Relaxed structures from a DFT study of interstitial Cu at the perfect screw dislocation in InP (F-43m)

They can include metastable forms and reference structures, such as a clean host or a free molecule. Learned potentials proposed many of the starting structures, and made any amorphous part.

The defect in the dipole's cell (CuIn288P288, net moment 1 μB), relaxed in r2SCAN:
577
Lattice="22.1075 -20.4519 2.0873 21.4886 20.4519 -2.0897 0 0 16.707" pbc="T T T"
In 31.319 10.644 -1.014
P 14.395 9.732 -0.816
P 28.892 9.854 -0.786
In 14.39 7.174 -0.712
P 26.489 6.43 -0.589
P 21.65 9.803 -0.568
In 16.802 10.596 -0.643
In 24.057 10.679 -0.607
P 16.802 13.153 -0.619
In 26.461 14.115 -0.635
P 19.252 6.372 -0.541
In 21.656 7.247 -0.516
P 24.054 13.236 -0.539
In 19.206 14.026 -0.515
In 19.279 3.821 -0.378
P 19.185 16.579 -0.359
In 21.583 17.464 -0.329
In 17.097 0.401 -0.044
In 42.364 0.418 0.02
P 21.495 20.01 -0.031
In 6.027 0.501 0.109
P 26.742 -3.803 0.418
In 14.697 -3.078 0.415
In 31.233 0.565 0.403
P 5.92 3.039 0.419
In 29.151 -2.919 0.518
In 37.42 3.76 0.465
P 12.346 -4.049 0.741
P 35.025 2.854 0.681
In 8.328 3.849 0.681
In 12.284 -6.567 0.823
P 8.33 6.416 0.785
P 31.632 -7.213 0.859
In 32.552 7.231 0.93
P 10.752 9.774 1.015
P 32.55 9.794 1.038
In 10.748 7.21 1.131
P 9.836 -7.249 1.189
In 34.037 -6.379 1.231
In 13.178 10.576 1.244
P 34.002 -3.801 1.334
P 30.109 6.515 1.274
In 27.687 10.714 1.33
P 13.231 2.887 1.379
In 30.125 3.983 1.366
P 15.618 6.331 1.408
P 27.694 13.275 1.418
P 11.152 -0.616 1.523
In 18.024 7.201 1.528
In 25.276 7.287 1.501
P 18.021 9.758 1.458
P 25.277 9.844 1.471
In 20.428 10.632 1.519
In 15.59 13.992 1.465
P 4.947 -3.779 1.642
In 36.432 -3.043 1.64
In 7.345 -2.875 1.565
In 15.627 3.775 1.58
P 22.871 6.407 1.58
P 20.423 13.187 1.567
In 22.827 14.065 1.566
P 20.49 2.965 1.743
P 27.743 3.02 1.658
In 22.888 3.852 1.74
P 22.799 16.617 1.737
In 13.459 0.379 2.004
In 27.69 0.455 2.014
P 18.192 -0.47 2.115
P 36.31 -0.499 2.051
P 25.318 -0.417 2.083
In 20.58 0.421 2.066
In 38.726 0.386 2.109
In 2.384 0.459 2.08
P 7.247 -0.354 2.17
P 20.808 -17.486 2.408
In 23.208 -16.599 2.415
P 23.093 -3.839 2.395
In 18.278 -3.019 2.388
P 15.88 -3.896 2.529
In 25.493 -2.954 2.454
P 38.662 2.927 2.514
In 4.719 3.878 2.524
P 23.182 -14.044 2.567
In 18.333 -13.258 2.611
In 25.59 -13.174 2.646
In 20.735 -9.825 2.617
P 20.724 -7.268 2.562
In 23.13 -6.392 2.57
P 15.924 -14.129 2.721
P 18.327 -10.699 2.673
P 25.59 -10.613 2.674
P 28.004 -7.176 2.724
In 15.891 -6.451 2.669
P 30.455 -3.743 2.711
In 11.038 -3.021 2.7
In 27.998 -9.737 2.815
P 9.555 3.122 2.84
In 13.485 -9.858 2.891
P 13.487 -7.304 2.927
In 30.426 -6.321 2.903
In 33.79 3.796 2.861
P 33.783 6.361 2.97
In 9.491 0.588 3.091
In 31.329 10.676 3.163
P 35.296 -7.323 3.288
In 8.627 -6.328 3.322
In 31.239 0.644 3.259
P 11.986 6.339 3.269
P 31.348 3.183 3.449
In 11.989 3.77 3.393
In 28.89 7.326 3.393
P 14.397 9.733 3.366
P 28.9 9.879 3.4
P 8.664 -3.755 3.519
In 32.839 -3.003 3.503
In 14.4 7.177 3.469
In 16.805 10.595 3.535
In 26.456 14.106 3.536
P 19.239 6.357 3.636
P 26.49 6.447 3.585
P 21.644 9.796 3.609
In 24.051 10.673 3.57
P 16.807 13.151 3.56
P 24.049 13.229 3.637
P 37.695 -3.907 3.692
P 16.849 2.918 3.72
In 26.508 3.891 3.717
In 21.645 7.24 3.659
In 19.211 14.026 3.663
In 40.09 -3.022 3.833
In 3.709 -2.946 3.775
P 24.109 3.009 3.842
In 19.256 3.801 3.802
P 19.192 16.58 3.822
In 21.588 17.47 3.853
P 40.022 -0.474 4.124
P 29 -0.348 4.111
In 16.887 0.381 4.139
P 3.547 -0.412 4.153
P 21.791 -0.444 4.167
In 42.407 0.42 4.168
In 5.916 0.458 4.242
In 24.161 0.464 4.15
P 21.503 20.016 4.151
P 14.452 -0.49 4.252
In 35.262 0.382 4.261
P 24.426 -17.448 4.484
In 19.58 -16.648 4.522
P 19.491 -3.876 4.486
In 21.887 -2.991 4.464
In 19.517 -6.429 4.648
P 26.736 -3.784 4.587
In 14.632 -3.034 4.591
P 5.946 3.019 4.595
P 19.555 -14.09 4.684
P 26.802 -14.019 4.74
In 21.962 -13.211 4.663
P 21.955 -10.652 4.708
In 24.365 -9.78 4.748
P 17.114 -7.302 4.742
P 24.357 -7.22 4.678
In 29.134 -2.876 4.671
P 32.943 -0.601 4.741
In 37.442 3.78 4.656
In 14.715 -13.276 4.845
In 17.12 -9.858 4.776
In 26.767 -6.344 4.777
In 29.21 -13.17 4.926
P 14.715 -10.723 4.936
P 29.21 -10.614 4.919
P 12.193 -3.777 4.891
P 35.041 2.896 4.861
In 8.327 3.962 4.901
P 31.639 -7.251 5.03
In 12.23 -6.37 4.993
P 8.316 6.493 4.974
In 31.633 -9.811 5.149
In 32.544 7.23 5.102
P 10.755 9.779 5.192
P 32.546 9.792 5.21
In 10.755 7.219 5.304
P 9.832 -7.21 5.371
In 34.089 -6.564 5.38
P 34.155 -4.043 5.446
In 13.186 10.554 5.443
P 30.109 6.486 5.459
In 27.673 10.719 5.508
P 13.213 2.825 5.593
In 30.092 3.938 5.551
P 15.609 6.31 5.594
P 18.019 9.751 5.637
P 25.269 9.839 5.649
P 27.673 13.27 5.601
In 7.367 -2.92 5.717
In 18.017 7.191 5.707
In 25.269 7.282 5.677
In 20.427 10.63 5.698
P 20.426 13.188 5.747
In 15.599 13.978 5.65
In 22.832 14.07 5.744
P 4.953 -3.793 5.814
In 36.51 -3.081 5.802
P 27.706 3.056 5.83
In 15.613 3.746 5.773
P 22.864 6.41 5.756
P 20.489 2.966 5.915
In 22.887 3.857 5.909
P 22.811 16.625 5.915
In 9.463 0.552 6.043
In 27.759 0.514 6.132
P 18.184 -0.482 6.211
P 36.568 -0.544 6.207
In 20.562 0.419 6.203
P 7.124 -0.413 6.298
P 25.377 -0.398 6.258
In 38.904 0.394 6.271
In 2.398 0.46 6.289
In 13.352 0.343 6.439
In 18.263 -3.025 6.547
P 20.811 -17.488 6.581
In 23.209 -16.605 6.587
P 23.105 -3.83 6.581
In 25.504 -2.94 6.633
P 23.183 -14.049 6.742
P 20.729 -7.261 6.746
P 15.868 -3.91 6.662
P 38.691 2.92 6.688
In 4.719 3.877 6.675
In 18.339 -13.248 6.792
In 25.59 -13.177 6.824
P 25.581 -10.621 6.848
In 20.739 -9.819 6.798
In 15.888 -6.464 6.829
In 23.136 -6.386 6.75
P 30.411 -3.809 6.843
P 15.93 -14.114 6.911
P 18.331 -10.69 6.858
P 27.987 -7.209 6.891
In 13.481 -9.861 7.028
In 27.995 -9.768 6.985
P 13.476 -7.304 7.023
P 32.957 -0.624 7.005
P 9.543 2.987 6.97
In 33.769 3.787 7.035
In 30.407 -6.372 7.064
In 11.041 -3.128 7.133
P 33.768 6.353 7.145
In 31.318 10.652 7.341
In 32.849 -3.163 7.418
P 11.97 6.338 7.444
P 35.31 -7.355 7.5
In 8.604 -6.347 7.514
In 11.941 3.773 7.546
P 11.15 -0.613 7.616
P 31.331 3.09 7.604
In 28.874 7.333 7.553
P 14.398 9.717 7.56
P 28.887 9.877 7.572
P 8.613 -3.79 7.734
In 14.393 7.163 7.653
In 16.805 10.586 7.717
In 24.056 10.681 7.75
P 16.807 13.142 7.748
In 26.459 14.116 7.723
P 19.25 6.374 7.816
P 26.481 6.443 7.765
In 21.655 7.25 7.841
P 21.648 9.806 7.79
P 24.051 13.239 7.819
In 19.21 14.021 7.844
P 37.706 -3.923 7.893
In 3.723 -2.933 7.949
P 16.884 2.931 7.905
In 26.488 3.89 7.917
In 40.097 -3.032 8.019
P 24.093 3.006 8.019
In 19.278 3.823 7.979
P 19.193 16.574 8.009
In 21.589 17.464 8.032
In 35.179 0.316 8.208
P 40.068 -0.487 8.331
P 3.632 -0.395 8.342
P 21.747 -0.439 8.334
P 28.86 -0.449 8.293
In 17.096 0.404 8.314
In 24.131 0.458 8.297
In 31.138 0.645 8.317
P 21.509 20.01 8.334
P 14.767 -0.535 8.404
In 42.43 0.423 8.36
In 6.031 0.501 8.463
In 21.871 -2.986 8.637
P 24.425 -17.445 8.662
In 19.598 -16.638 8.703
P 19.471 -3.868 8.659
In 21.968 -13.212 8.838
In 19.504 -6.424 8.824
P 26.734 -3.81 8.761
In 14.697 -3.075 8.77
P 5.921 3.039 8.773
In 37.418 3.733 8.818
P 19.562 -14.085 8.861
P 26.805 -14.019 8.918
P 21.957 -10.656 8.885
In 24.365 -9.787 8.927
P 17.096 -7.293 8.922
P 24.353 -7.23 8.855
In 29.152 -2.969 8.858
In 14.7 -13.26 9.026
In 17.105 -9.853 8.955
In 26.762 -6.367 8.95
P 35.008 2.815 8.999
In 8.329 3.85 9.035
In 29.208 -13.152 9.136
P 14.688 -10.696 9.112
P 29.21 -10.6 9.107
P 12.346 -4.046 9.096
P 8.331 6.416 9.139
P 31.636 -7.243 9.202
In 12.284 -6.563 9.178
In 31.639 -9.805 9.328
In 32.553 7.232 9.285
P 10.75 9.776 9.372
P 32.548 9.793 9.391
P 9.836 -7.242 9.544
In 34.069 -6.476 9.53
In 10.748 7.212 9.487
P 34.081 -3.927 9.555
P 30.104 6.525 9.619
In 13.173 10.588 9.611
P 13.23 2.889 9.736
In 30.089 4 9.693
In 27.686 10.715 9.696
P 15.616 6.336 9.777
P 18.02 9.759 9.822
P 25.276 9.846 9.828
P 27.694 13.275 9.777
In 15.581 13.996 9.819
In 7.343 -2.873 9.922
P 11.15 -0.614 9.877
In 15.627 3.778 9.941
P 22.87 6.408 9.937
In 18.024 7.202 9.888
In 25.274 7.289 9.86
In 20.426 10.633 9.879
P 20.418 13.189 9.932
In 22.823 14.066 9.926
P 4.945 -3.778 10.002
In 36.472 -3.044 9.96
P 27.722 3.026 9.996
P 20.491 2.964 10.099
In 22.887 3.853 10.097
P 22.793 16.618 10.103
P 36.435 -0.497 10.304
In 27.65 0.469 10.329
P 25.298 -0.428 10.424
In 13.458 0.382 10.36
In 20.581 0.421 10.426
In 38.821 0.378 10.408
In 2.395 0.459 10.44
P 18.193 -0.47 10.472
P 7.243 -0.353 10.529
P 23.096 -3.842 10.749
In 18.278 -3.019 10.744
P 20.82 -17.485 10.763
In 23.217 -16.596 10.77
In 25.499 -2.965 10.808
P 23.183 -14.043 10.922
P 20.722 -7.271 10.916
In 23.128 -6.396 10.924
P 15.88 -3.897 10.884
P 38.669 2.913 10.864
In 4.723 3.88 10.879
In 18.326 -13.267 10.966
In 25.59 -13.178 11.001
P 18.323 -10.706 11.026
P 25.584 -10.619 11.027
In 20.731 -9.83 10.972
In 15.891 -6.452 11.024
P 30.422 -3.804 11.037
P 15.915 -14.149 11.073
P 27.99 -7.196 11.072
In 11.037 -3.019 11.055
In 13.485 -9.859 11.246
In 27.992 -9.752 11.167
In 30.415 -6.37 11.246
P 9.555 3.126 11.195
In 33.797 3.757 11.189
P 13.487 -7.305 11.281
P 33.772 6.33 11.316
P 33.16 -0.582 11.357
In 9.489 0.591 11.447
In 31.329 10.668 11.52
In 32.844 -3.097 11.612
In 31.041 0.695 11.593
P 11.985 6.347 11.627
P 35.283 -7.31 11.656
In 8.626 -6.328 11.678
In 11.989 3.776 11.749
P 14.385 9.76 11.739
P 31.329 3.177 11.756
In 14.394 7.198 11.832
In 28.898 7.302 11.762
P 28.904 9.859 11.758
P 8.664 -3.754 11.874
P 26.492 6.44 11.941
In 16.799 10.607 11.894
In 24.051 10.671 11.928
P 16.789 13.165 11.924
In 26.456 14.105 11.894
P 19.242 6.356 11.993
In 21.646 7.238 12.016
P 21.645 9.795 11.965
P 24.05 13.228 11.993
In 19.197 14.033 12.023
P 37.676 -3.902 12.051
In 3.704 -2.945 12.136
P 16.851 2.916 12.077
In 26.509 3.886 12.081
In 40.075 -3.022 12.191
P 24.113 3.002 12.197
In 19.258 3.799 12.159
P 19.166 16.588 12.189
In 21.567 17.471 12.214
P 28.925 -0.396 12.437
P 40.023 -0.475 12.484
P 3.542 -0.412 12.521
P 21.8 -0.447 12.523
In 16.888 0.38 12.495
In 35.304 0.407 12.491
In 42.406 0.418 12.53
In 24.175 0.457 12.515
P 21.476 20.017 12.527
P 14.452 -0.49 12.607
In 5.912 0.46 12.604
P 24.432 -17.447 12.84
P 19.494 -3.879 12.839
In 21.891 -2.993 12.819
In 19.58 -16.645 12.874
P 26.747 -3.789 12.942
In 14.631 -3.036 12.945
P 19.555 -14.089 13.037
In 21.962 -13.21 13.017
P 24.356 -7.221 13.032
In 19.515 -6.433 13.002
In 29.167 -2.926 13.037
P 5.947 3.022 12.952
In 37.43 3.771 13.006
P 26.806 -14.017 13.095
P 21.954 -10.652 13.062
In 17.115 -9.865 13.129
In 24.364 -9.781 13.103
P 17.112 -7.309 13.096
In 26.768 -6.35 13.131
In 14.705 -13.292 13.196
P 12.192 -3.78 13.245
P 35.025 2.886 13.21
In 29.214 -13.164 13.281
P 14.709 -10.737 13.288
P 29.213 -10.608 13.273
In 12.229 -6.373 13.347
In 8.329 3.968 13.257
P 8.319 6.501 13.329
P 31.636 -7.236 13.385
In 31.635 -9.796 13.505
Cu 32.878 -0.413 13.531
In 32.546 7.205 13.46
P 10.752 9.8 13.55
P 32.544 9.772 13.562
P 9.831 -7.216 13.725
In 34.067 -6.462 13.721
In 10.757 7.236 13.66
P 34.062 -3.921 13.758
P 30.123 6.421 13.814
In 13.166 10.628 13.801
P 13.213 2.826 13.946
P 15.609 6.312 13.944
In 27.677 10.708 13.863
In 30.113 3.858 13.97
In 25.273 7.274 14.037
P 18.018 9.754 13.989
P 25.272 9.832 14.003
P 27.676 13.262 13.954
In 15.572 14.011 14.007
In 36.454 -3.045 14.135
In 7.366 -2.92 14.072
In 15.612 3.748 14.125
P 22.868 6.404 14.11
In 18.017 7.194 14.06
In 20.426 10.632 14.051
P 20.424 13.189 14.098
In 22.83 14.07 14.096
P 4.953 -3.795 14.171
P 27.706 3.036 14.187
P 20.496 2.962 14.269
In 22.895 3.851 14.268
P 22.808 16.625 14.265
In 9.464 0.554 14.397
P 36.482 -0.51 14.546
In 27.796 0.504 14.541
P 18.19 -0.485 14.564
P 25.403 -0.402 14.617
In 20.57 0.415 14.559
In 38.844 0.382 14.612
P 7.125 -0.413 14.655
In 2.377 0.459 14.654
In 13.351 0.343 14.792
P 20.809 -17.488 14.935
In 23.207 -16.604 14.94
P 23.112 -3.83 14.935
In 18.264 -3.029 14.9
P 15.868 -3.914 15.014
In 25.516 -2.943 14.993
P 38.678 2.918 15.04
In 4.716 3.879 15.029
P 23.185 -14.048 15.095
In 18.334 -13.251 15.145
P 20.73 -7.262 15.1
In 23.137 -6.387 15.106
In 25.592 -13.174 15.178
P 18.329 -10.693 15.212
P 25.585 -10.617 15.202
In 20.737 -9.82 15.153
P 27.992 -7.2 15.248
In 15.886 -6.468 15.182
P 30.422 -3.784 15.223
P 15.925 -14.121 15.262
In 27.998 -9.76 15.339
P 9.544 2.988 15.324
In 13.477 -9.871 15.381
P 13.474 -7.313 15.376
In 30.409 -6.347 15.422
In 33.729 3.752 15.426
In 11.042 -3.129 15.486
P 33.765 6.33 15.503
P 32.974 -0.533 15.707
In 32.842 -3.046 15.824
P 11.97 6.342 15.795
P 35.26 -7.261 15.872
In 8.605 -6.351 15.867
In 11.941 3.776 15.898
In 28.889 7.304 15.905
P 11.149 -0.614 15.968
P 31.331 2.973 16.021
P 8.614 -3.794 16.086
P 37.646 -3.887 16.246
In 3.72 -2.932 16.301
P 16.886 2.927 16.254
In 26.506 3.874 16.29
In 40.05 -3.019 16.379
P 24.103 3.001 16.375
In 35.161 0.346 16.64
P 39.977 -0.475 16.713
P 3.629 -0.395 16.695
P 21.76 -0.439 16.688
P 28.918 -0.409 16.681
In 24.151 0.452 16.658
P 14.767 -0.538 16.755
P 24.421 -17.445 17.017
P 19.472 -3.869 17.011
In 21.873 -2.985 16.989
In 19.585 -16.641 17.052
P 19.561 -14.087 17.212
In 21.967 -13.212 17.19
P 21.959 -10.655 17.238
P 24.359 -7.227 17.21
In 19.503 -6.425 17.178
P 26.807 -14.015 17.272
In 17.102 -9.855 17.308
In 24.367 -9.784 17.28
P 17.095 -7.295 17.275
In 26.768 -6.357 17.308
In 14.692 -13.269 17.379
In 29.209 -13.144 17.491
P 14.685 -10.702 17.465
P 29.214 -10.589 17.463
In 31.64 -9.781 17.688
